Computed values

crystal, symmetry, system, theory, remark, result
tetragonal InBa3S4Cl, I4/mcm, "point defect O(i)^{×}, 36-atom simulation cell, with respect to the elemental phases", DFT-LDA, doubtful: it includes the strain energy of another functional's geometry, formation enthalpy -1.63 eV
cubic ordered Mg0.5Zn0.5Ni2, F-43m, -, optB86b-vdW, -, average DOS within approximately ±0.4 eV of the Fermi level 0.940 states/eV per atom